Computed values

Sn₄SSe₇ (Cm), 2D sheet, number of layers: 1 by SCAN (remark: doubtful: it includes the strain energy of another functional's geometry) => formation energy -0.35 eV/atom
HfZrS₄ (C2/c) by r2SCAN+D3(BJ)+SOC (remark: doubtful: it includes the strain energy of another functional's geometry) => formation energy -1.88 eV/atom
CsRbVF₂Br₄ (I4̄m2) by DFT-PBEsol => formation energy -1.94 eV/atom
Ta₄Co₃IrGe₄ (R3m) by hybrid DFT (HSE06) (remark: doubtful: it includes the strain energy of another functional's geometry) => formation energy -0.07 eV/atom
ScCuSSe (C2/m) by DFT (r2SCAN) => formation energy -1.41 eV/atom
BaNiO₂ (P3₁21) by hybrid DFT (HSE06) => formation energy -1.99 eV/atom
FeSi2 (Cmce) by DFT (LDA) (remark: doubtful: it includes the strain energy of another functional's geometry) => formation energy -0.60 eV/atom; vs observed: formation enthalpy -81.2 kJ/mol (β)
AuGeP2 (I-42d) by r2SCAN+SOC (remark: doubtful: it includes the strain energy of another functional's geometry) => formation energy -0.02 eV/atom